First-principles data

ZrCp(NMe2)3 adsorbed on hydroxylated hexagonal La2O3(0001), with 10.0 OH per nm², not dissociated, surface concentration 0.83E14 cm-2 | ωB97M-V//r²SCAN+rVV10 (remark: not checked against measurements; one of several forms of this termination; the surface is metastable, as it has a lower form) | adsorption energy, defined as E(adsorbate/surface) − E(surface) − E(free adsorbate): -1.28 eV
Hf(OMe)4 adsorbed on amorphous Al2O3 with 7.2 OH per nm², not dissociated, surface concentration 0.90E14 cm-2 | HSE06-D3//r²SCAN+rVV10 (remark: not checked against measurements; partly dissociated, with a bond stretched by over 18%; one small patch, and a learned potential made the glass; counts from the monomer, though the vapour can be largely dimers; the surface is metastable, as it has a lower form; a bond of the surface opens) | adsorption energy, defined as E(adsorbate/surface) − E(surface) − E(free adsorbate): -2.82 eV
OH adsorbed on bare β-Mo2N(001), coverage 0.69 per nm², intact | RPBE (remark: the same calculation in r2SCAN+rVV10 missed its lab check; the surface is metastable, as it has a lower form) | adsorption energy, defined as E(adsorbate/surface) − E(surface) − E(free adsorbate): -3.55 eV
CH3C(CH3)O adsorbed on Co(0001) | r²SCAN+rVV10//rev-vdW-DF2 (remark: the same calculation in rev-vdW-DF2 missed its lab check) | energy of adsorption (negative = exothermic): -1.22 eV | formation energy E_f with respect to gaseous CH4, H2O and H2: 2.01 eV
AlMe2Cl adsorbed on bare Cu2O(111), coverage 0.81 per nm², intact | HSE06-D3//r²SCAN+rVV10 (remark: not checked against measurements; counts from the monomer, though the vapour can be largely dimers; the surface is metastable, as it has a lower form; at best metastable, as a reacted form is lower in r2SCAN+rVV10) | adsorption energy, defined as E(adsorbate/surface) − E(surface) − E(free adsorbate): -3.25 eV
ZnEt2 adsorbed on amorphous InGaZnO4 with 6.9 OH per nm², not dissociated, surface concentration 0.43E14 cm-2 | HSE06-D3//r²SCAN+rVV10 (remark: not checked against measurements; one small patch, and a learned potential made the glass; the surface is metastable, as it has a lower form) | adsorption energy, defined as E(adsorbate/surface) − E(surface) − E(free adsorbate): -1.25 eV
SiH3N(C(CH3)(NCH3))(CH3) adsorbed on Si-terminated MnP-type RhSi(011) (axes b < a < c) | r²SCAN+rVV10//rev-vdW-DF2 (remark: the same calculation in rev-vdW-DF2 missed its lab check; some starts fell apart, so it may be short-lived) | energy of adsorption (negative = exothermic): -1.87 eV | formation energy relative to CH4(g), NH3(g), SiH4(g) and H2(g): 3.00 eV
MoCl5 adsorbed on NH-precovered Mo(110) with 5.3 NH per nm², slab area 1.12 × 10⁻¹⁴ cm² per cell | rev-vdW-DF2 (remark: this method missed its lab check on clean surfaces; the layer rearranges into a higher form than its reference, and a lower one may exist; an adsorbed state may be short-lived; it may split as it lands) | energy of adsorption (negative = exothermic): -6.00 eV | shift in adsorption energy vs. the clean surface (positive if weaker): 0.33 eV
AlMe2Cl adsorbed on a free monolayer of MoSe2, not dissociated, surface concentration 0.66E14 cm-2 | HSE06-D3//r²SCAN+rVV10 (remark: not checked against measurements; counts from the monomer, though the vapour can be largely dimers) | adsorption energy, defined as E(adsorbate/surface) − E(surface) − E(free adsorbate): -0.88 eV
adsorbed AlH(CH3)2 on Al/Co-terminated CoAl(110) | RPBE//rev-vdW-DF2 (remark: the same calculation in rev-vdW-DF2 missed its lab check; some starts fell apart, so it may be short-lived) | energy of adsorption (negative = exothermic): -1.82 eV | formation energy w.r.t. Al(s) + CH4(g) + H2(g): 0.00 eV
MoF6 on the Ru(0001) surface covered by one monolayer of H occupying fcc threefold hollows, not dissociated, surface concentration 0.99E14 cm-2 | rev-vdW-DF2 (remark: not checked against measurements) | adsorption energy, defined as E(adsorbate/surface) − E(surface) − E(free adsorbate): -0.47 eV
CO2 on the bare AlN(10-10) surface, not dissociated, surface concentration 1.08E14 cm-2 | ωB97M-V//r²SCAN+rVV10 (remark: not checked against measurements) | adsorption energy, defined as E(adsorbate/surface) − E(surface) − E(free adsorbate): -2.79 eV
Si(nPr)(OMe)3 adsorbed on amorphous HfO2 with 6.7 OH per nm², not dissociated, surface concentration 0.42E14 cm-2 | HSE06-D3//r²SCAN+rVV10 (remark: not checked against measurements; one small patch, and a learned potential made the glass) | adsorption energy, defined as E(adsorbate/surface) − E(surface) − E(free adsorbate): -1.61 eV
HBr adsorbed on bare InP(110), coverage 0.68 per nm², intact | HSE06-D3//r²SCAN+rVV10 (remark: the same calculation in r2SCAN+rVV10 missed its lab check; at best metastable, as a reacted form is lower in r2SCAN+rVV10) | adsorption energy, defined as E(adsorbate/surface) − E(surface) − E(free adsorbate): -0.49 eV
aniline adsorbed on TiN(111), with a full layer of O in the places of the next N, and H on one O in three, not dissociated, surface concentration 1.08E14 cm-2 | rev-vdW-DF2 (remark: not checked against measurements; an idealized termination) | adsorption energy, defined as E(adsorbate/surface) − E(surface) − E(free adsorbate): -0.86 eV
SiH2Cl2/Si0.5Ge0.5(100) with OH bonded to the dimer Si and H bonded to the dimer Ge, alternating from side to side along the row, not dissociated, surface concentration 0.82E14 cm-2 | ωB97M-V//r²SCAN+rVV10 (remark: not checked against measurements; one random arrangement of the alloy) | adsorption energy, defined as E(adsorbate/surface) − E(surface) − E(free adsorbate): -0.57 eV
Al(Me-amd)(C2H5)2 adsorbed on Al-terminated θ-CuAl2(001), Me-amd: N,N'-dimethylacetamidinate | r²SCAN+rVV10//rev-vdW-DF2 (remark: the same calculation in rev-vdW-DF2 missed its lab check) | energy of adsorption (negative = exothermic): -2.00 eV | formation energy relative to Al(s), CH4(g), NH3(g) and H2(g): 5.01 eV
NH3 on (010)-oriented NiSi with a mixed Ni/Si terminating layer (crystal axes chosen so that b < a < c) | RPBE//rev-vdW-DF2 (remark: the same calculation in rev-vdW-DF2 missed its lab check) | energy of adsorption (negative = exothermic): -0.60 eV
AlH2(N(CH3)2) on the Al/Ir termination of IrAl(110) | r²SCAN+rVV10//rev-vdW-DF2 (remark: the same calculation in rev-vdW-DF2 missed its lab check; a bond is so stretched that an adsorbate may be little more than its pieces) | energy of adsorption (negative = exothermic): -4.28 eV | formation energy relative to Al(s), CH4(g), NH3(g) and H2(g): -1.54 eV
AsH3 adsorbed on α-cristobalite SiO2(101) with 2.4 OSiMe3 and 2.4 OH per nm², coverage 0.61 per nm², intact | RPBE-D3//r²SCAN+rVV10 (remark: not checked against measurements; one of several forms of this termination) | adsorption energy, defined as E(adsorbate/surface) − E(surface) − E(free adsorbate): -0.28 eV
MoO2Cl2 on Si-terminated tetragonal MoSi2(112) in the presence of preadsorbed oxygen (12.1 × 10¹⁴ atoms/cm²), slab area 1.24 × 10⁻¹⁴ cm² per cell | optB88-vdW//rev-vdW-DF2 (remark: the same calculation in rev-vdW-DF2 missed its lab check on clean surfaces; the surface itself rearranges; an adsorbed state may be short-lived; it may split as it lands; the layer has a lower arrangement that the search missed; may include a further rebuilding of the surface) | energy of adsorption (negative = exothermic): -1.59 eV
AlEt3 adsorbed on hydroxylated monoclinic ZrO2(-111), with 4.5 bridging OH per nm², not dissociated, surface concentration 0.75E14 cm-2 | rev-vdW-DF2//r²SCAN+rVV10 (remark: not checked against measurements; counts from the monomer, though the vapour can be largely dimers; a bond of the surface opens) | adsorption energy, defined as E(adsorbate/surface) − E(surface) − E(free adsorbate): -1.86 eV
HMe-amd adsorbed on Co/Si-terminated CoSi(100), HMe-amd: N,N'-dimethylacetamidine | rev-vdW-DF2 (remark: this method missed its lab check) | energy of adsorption (negative = exothermic): -1.91 eV | formation energy E_f with respect to gaseous CH4, NH3 and H2: 2.64 eV
surface-bound CoI2 on silicon-terminated CoSi2(111) | optB88-vdW//rev-vdW-DF2 (remark: the same calculation in rev-vdW-DF2 missed its lab check) | energy of adsorption (negative = exothermic): -3.77 eV | formation energy w.r.t. Co(s) + HI(g) + H2(g): -2.90 eV
adsorbed SiF2 on the Si-terminated (111) surface of C54-phase TiSi2 at a preadsorbed Si coverage of 17.6 atoms nm⁻², slab area 1.36 × 10⁻¹⁴ cm² per cell | RPBE//rev-vdW-DF2 (remark: the same calculation in rev-vdW-DF2 missed its lab check on clean surfaces; the surface itself rearranges; the layer rearranges into a lower form than its reference; the layer has a lower arrangement that the search missed; the search may have missed a lower arrangement of the layer) | energy of adsorption (negative = exothermic): -2.19 eV | shift in adsorption energy vs. the clean surface (positive if weaker): -0.98 eV
adsorbed BCl3 on bare Al(111), not dissociated, surface concentration 0.91E14 cm-2 | r²SCAN+rVV10 (remark: this method missed its lab check) | adsorption energy, defined as E(adsorbate/surface) − E(surface) − E(free adsorbate): -0.53 eV
SOCl2 on a Si(100)-(2×1) slab whose dimers each hold one OH and one H, with all OH on the same side of the row, not dissociated, surface concentration 0.85E14 cm-2 | r²SCAN+rVV10 (remark: not checked against measurements; at best metastable, as a reacted form is lower in r2SCAN+rVV10) | adsorption energy, defined as E(adsorbate/surface) − E(surface) − E(free adsorbate): -0.53 eV
adsorbed C2H2 on clean anatase-TiO2(101), not dissociated, surface concentration 0.86E14 cm-2 | rev-vdW-DF2//r²SCAN+rVV10 | adsorption energy, defined as E(adsorbate/surface) − E(surface) − E(free adsorbate): -0.48 eV
surface-bound CH3C(CH3)O on aluminum-terminated Al3Ti(110) | rev-vdW-DF2 (remark: this method missed its lab check) | energy of adsorption (negative = exothermic): -1.19 eV | formation energy E_f with respect to gaseous CH4, H2O and H2: 1.67 eV
CF3COOH adsorbed at the a-Si3N4 surface with 4.3 nm⁻² NH2 and 4.3 nm⁻² NH, not dissociated, surface concentration 0.86E14 cm-2 | r²SCAN+rVV10 (remark: not checked against measurements; one small patch, and a learned potential made the glass; the surface is metastable, as it has a lower form; at best metastable, as a reacted form is lower in r2SCAN+rVV10) | adsorption energy, defined as E(adsorbate/surface) − E(surface) − E(free adsorbate): -1.04 eV
tmeda adsorbed on Ni-terminated δ-Ni2Si(100) (axes b < a < c), tmeda: tetramethylethylenediamine | rev-vdW-DF2 (remark: this method missed its lab check) | energy of adsorption (negative = exothermic): -2.47 eV | formation energy E_f with respect to gaseous CH4, NH3 and H2: 3.27 eV
surface-bound SiH3I on silicon-terminated NiSi2(111) | optB88-vdW//rev-vdW-DF2 (remark: the same calculation in rev-vdW-DF2 missed its lab check) | energy of adsorption (negative = exothermic): -0.46 eV | formation energy E_f with respect to gaseous SiH4, HI and H2: -1.13 eV